r2SCAN+rVV10 run on Cs₂TaI₇ (Fm3̄m, No. 225) finished: net magnetic moment μ = 0.00 μB/atom
the learned potential PET-OMATPES, at its own relaxed structure and not DFT's run on U₂Ir₅PdB (P4/mmm, No. 123) finished: equilibrium volume predicted by a machine-learned interatomic potential = 15.88 Å³ per atom, E_f (MLIP energies, MLIP-relaxed geometries) = -0.614 eV/atom, MLIP energy above competing phases (MLIP-relaxed structures) = 58 meV/atom